orthorhombic CsSnPS4 (Pnma, No. 62) / r2SCAN+rVV10 / 11 component of the elastic stiffness tensor in Voigt notation 36.2 GPa / 12 component of the elastic stiffness tensor in Voigt notation 15.3 GPa / 13 component of the elastic stiffness tensor in Voigt notation 8.3 GPa / 22 component of the elastic stiffness tensor in Voigt notation 60.1 GPa / 23 component of the elastic stiffness tensor in Voigt notation 5.1 GPa / 33 component of the elastic stiffness tensor in Voigt notation 36.4 GPa